First-principles data

Formula, Symmetry, Theory, E_form [eV/atom]
cubic Fe3Pb, Fm-3m, MACE-MPA-0 (machine-learned potential), 0.4